Simulation summary

hybrid DFT (HSE06) gives wolframite-type InVO4 (P2/c) a theoretical E_gap of 3.04 eV.

DFT (r2SCAN) predicts that Fe2Co2Al7 (R-3m) has a net spin moment of 0.00 μB/atom.

the RPA on formation and cohesion (on r²SCAN's orbitals) predicts that ordered Sr0.5Ca0.5CO3 (Pmc2_1) has an E_coh (RPA) of 5.65 eV/atom and an energy of formation from the elements within the RPA of -2.45 eV/atom.

DFT (r2SCAN) gives KYC8O8 (P4/mcc) a theoretical density of 2.63 g/cc, a ΔE vs. competing phases of 336 meV per atom and a cohesive energy of 6.10 eV/atom.